DFT results

Calculations on the ordered InTe0.5S0.5 (100) surface (space group Pmn21, no. 31) (4.2 Å thick film) with PBEsol yield a ⟨d_NN⟩ of 2.653 Å, a slab thickness d between the centres of the outermost atoms of 3.571 Å and a shortest interatomic contact of 2.487 Å.